At the DFT-PBEsol level, AuCaCuLa (space group Amm2) (cell parameters taken from CaLaPdCu) shows a calculated E_gap of 0.0 eV.